Calculated properties

According to r²SCAN, an O atom (bonded to 3 Ga; 3.15 Å from the defect) at interstitial H (charge +1; as a hydroxyl; nearest metals Ga at 2.4 Å, Ga at 2.5 Å, Ga at 2.7 Å, Ga at 3.0 Å and Ga at 3.5 Å) in amorphous Ga2O3 (remark: not checked against measurements; a learned potential made the glass; includes a lasting rearrangement of the glass; without the cell's charged background, about 0.2 eV higher per unit of positive charge; with the core hole its sign may differ) has an O 1s binding energy shift in the initial-state approximation, relative to the O mean in the pristine film of -0.21 eV and an O 1s binding energy shift without final-state effects, relative to the same atom in the absence of the defect of -0.05 eV.

At the HSE06 level, Zr on Y's site next to a vacancy of O in cubic Y2O3 (Ia-3) (charge 0, spin 1/2, on the Y site with 6 O at a mean 2.28 Å, about C1 symmetry, nucleus: O with 4 Y at 2.23 to 2.30 Å, 4.28 Å from the atom with the most spin) shows a ¹⁷O A-tensor eigenvalue of smallest magnitude of -5.20 MHz, an oxygen-17 hyperfine interaction tensor eigenvalue with the middle absolute value of -5.35 MHz, a ¹⁷O A-tensor eigenvalue of largest magnitude of -12.9 MHz and a core contribution to the ¹⁷O Fermi contact term of 1.72 MHz.

According to rev-vdW-DF2//r2SCAN+rVV10, the reaction HF(g) → F(surface) + 1/2 H2(g) on F-covered Ru(10-10) at a coverage of 26.2 F atoms/nm², starting from the clean surface (0.92 nm² cell) (remark: r2SCAN+rVV10 missed its lab check; a rebuilt layer, which a real surface needn't reach; its electronic state is in doubt; r2SCAN+rVV10's magnetism here may be an artefact) has a mean differential reaction energy over the range from zero to this coverage of 0.29 eV.

According to r²SCAN, a Zn atom (bonded to 4 O; 3.39 Å from the defect) at an O vacancy holding one H (charge +1; as H on metal; the missing O was bonded to 3 In; nearest metals In at 1.9 Å, In at 2.0 Å, In at 2.1 Å, Zn at 3.5 Å and In at 3.5 Å) in amorphous ternary oxide containing indium and zinc in a mole ratio of 5 to 1 (remark: such values missed their lab check; a learned potential made the glass) has a nuclear quadrupole coupling constant C_Q of ⁶⁷Zn of -24.1 MHz and an EFG asymmetry parameter η of 0.61.

According to LDA on rescaled PBEsol geometries, the surface step with line direction [010] on the (100) plane of W (Im-3m) (unreconstructed, one layer high, from the vicinal (301) surface with terraces 4.7 Å wide) (remark: the same calculation in r2SCAN+rVV10 missed its lab check; not converged with the slab's thickness or the k-mesh) has a step formation energy E$_{step}$ per unit cell along the step of -5 meV and a step energy per unit length of -1.6 meV/Å.

According to HSE06, La at the Hf position paired with C at the O position in m-HfO$_{2}$ (charge -2, spin 1/2, on the O site with 4 Hf at a mean 2.20 Å, about C1 symmetry) has a summed spin population Σρ(C) of 0.71 electrons, a summed spin population Σρ(Hf) of 0.06 electrons, a summed spin population Σρ(La) of 0.09 electrons and a summed spin population Σρ(O) of 0.15 electrons.

At the LAK with a full core hole on r2SCAN geometries level, an O atom (neighbours Zn at 2.03 Å (which has 4 O), In at 2.12 Å (6 O), In at 2.12 Å (5 O), In at 2.54 Å (5 O)) in amorphous ternary oxide containing indium and zinc in a mole ratio of 1 to 1 (defect-free, quenched sample 5, 1 eV broadening, energy scale calibrated to ZnO's measured peak) (remark: such values missed their lab check; a learned potential made the glass) shows a X-ray absorption onset E$_{onset}$ at the O K edge (0.25 Mb criterion) of 531.29 eV, an O K-edge XAS centroid (528–548 eV) of 538.43 eV, a 1st peak energy in O K-XANES (of 3 peaks) of 533.5 eV, an O K-edge absorption peak energy (2nd of 3 peaks) of 537.6 eV and an O K-edge absorption peak energy (3rd of 3 peaks) of 542.2 eV.

At the DD-PBE0 on HSE06 geometries level, Zr at the Al position paired with Mg at the Al position in wurtzite AlN (P6$_{3}$mc) (charge +1, spin 1/2, about Cs symmetry, nucleus: Mg with 4 N at 1.99 to 2.18 Å, part of the defect, 2.18 Å from the atom with the most spin) shows a C$_{Q}$(²⁵Mg) of 18.9 MHz and a Voronoi atomic spin population ρ of 0.028 electrons.

According to a mean-field microkinetic model on r2SCAN+rVV10//rev-vdW-DF2 (worse than guessing on published processes), thermal ALD of NiAl on Al/Ni-terminated NiAl(110) from Ni(dmap)2, then Al(CH3)2Cl, then H2 (doses: 10 Pa for 2 s then 100 Pa for 10 s then 100 Pa for 10 s, with 5 s purges, dmap: 1-dimethylamino-2-propoxide) (remark: this model missed its lab check; growth from the precursor alone may be false; the model has no sink for the precursor's carbon, so any that stays limits growth; self-limited growth, with solid Al2O3 favoured; not yet steady) has a net GPC (Al, 200 °C) of 1.1 atoms/nm² and a net GPC (Ni, 200 °C) of 0.99 atoms/nm².

At the optB88-vdW on rev-vdW-DF2 geometries level, an ordered monolayer of the amine C6H7N (R-NH2 → RNH2*, R = phenyl) on bare Pt(111) substrate (remark: not checked against measurements; a small difference, which magnifies errors; at one density or more, not every molecule is bonded to the surface) shows an incremental reaction energy per added molecule (3.75 → 4.28 nm⁻², negative if exothermic) of -1.5 eV and an incremental reaction energy per added molecule (4.28 → 5.00 nm⁻², negative if exothermic) of -0.3 eV.

At the HSE06//r2SCAN+rVV10 level, initially bare Si(111), with adatoms and rest atoms (2×2), after adsorbing 2.0 HCl per nm² (1.53 nm² cell) (remark: a rebuilt layer, which a real surface needn't reach; r2SCAN+rVV10 missed its lab check on level shifts) shows a shift of the vacuum level from the unmodified surface, relative to the potential deep in the slab of 0.30 eV.

According to harmonic transition-state theory on rev-vdW-DF2, HF* + * → F* + H* on Al/Ru-terminated RuAl(110), with * a surface site (remark: this method missed its lab check on barriers) has a log10(k$_{f}$/s⁻¹) at 200 °C of 10.9, a log10(k$_{f}$/s⁻¹) at 300 °C of 11.0, a log10(k$_{f}$/s⁻¹) at 400 °C of 11.1, a log10 of the reverse reaction rate per site in s⁻¹ at unit coverages and 300 °C of 0.6 and a log10 of the reaction probability per incident gas molecule at 300 °C of -0.8.